formula; system; method; remark; SOC-induced change in the optical effective mass (undoped host, rigid-band approximation, same electron concentration) [%]
Sn-doped α-Ga2O3 (R-3c) with 3.12% of the Ga sites substituted (1.3×10²¹ cm⁻³); neutral dopants in a periodic supercell, undoped r2SCAN lattice parameters; r2SCAN; the same calculation in HSE06 missed its lab check; 0.0